Within SevenNet-l3i5 (machine-learned potential), Ag2AlBSe4 [I-4] is found to have a ΔHf of -0.35 eV/atom.
Within r2SCAN meta-GGA, CuS3SnY [P21/m] (under biaxial strain of -1.5% in the (001) plane) is found to have a strain-induced change in total energy of 2.724 meV/atom and a half-trace of the in-plane stress tensor (compression negative) of -1.349 GPa.